Computed values

ordered Ge<sub>0.5</sub>Si<sub>0.5</sub>O<sub>2</sub> [C2, no. 5] was studied in HSE06@PBE, where its calculated min. direct gap equals 6.056 eV.

Within HSE06, ScB<sub>3</sub>N<sub>4</sub> [Imm2, no. 44] (at 3 GPa) is found to have a calculated min. direct gap of 3.132 eV.

tetragonal BaTiO<sub>3</sub> [P4mm, no. 99] (-0.5% strain applied along the [100] axis) was studied in GW (G0W0 from PBE), where its calculated min. direct gap equals 3.730 eV. In experiments on unstrained BaTiO3 (tetragonal, P4mm), the smallest direct gap is 3.13 eV (single crystal, 298 K, from k^2 extrapolation, optical absorption edge).

Within PBE+D3(BJ), Mg<sub>3</sub>GeO<sub>4</sub> [Cmmm, no. 65] is found to have a calculated min. direct gap of 2.257 eV.